α-cristobalite SiO2(101) with a single-silanol density of 4.9 nm⁻², reaction O-Si(SiCl3)Cl2* + glycol → O-Si(SiCl3)Cl(OCH2CH2OH)* + HCl (co-reactant's ligand exchange; following O-H* + Si2Cl6 → O-Si(SiCl3)Cl2* + HCl; the grafted Si is bonded to one O of the surface; SiCl3 = trichlorosilyl), 1.63 nm² supercell | HSE06-D3(BJ)//r²SCAN+rVV10 with a ωB97M-V cluster correction (remark: r2SCAN+rVV10 missed its lab check on barriers; a higher saddle may lie on the way) | activation energy from the adsorbed state: 0.62 eV | E_TS relative to the separated reactants: -0.36 eV | activation barrier for the reverse reaction, starting from the adsorbed products: 0.49 eV | overall kinetic barrier (largest E_later − E_earlier over all pairs of states, counting desorption): 0.62 eV
(100) HfF4, ligand transfer F* + BCl3 → Cl* + BFCl2, which hands Cl to a top Hf atom (originally bonded to 6 F; already with 1 Cl in place of as many F), 1.52 nm² surface cell | r²SCAN+rVV10 (remark: this method missed its lab check on barriers; no saddle was found) | activation energy from the adsorbed state: 0.55 eV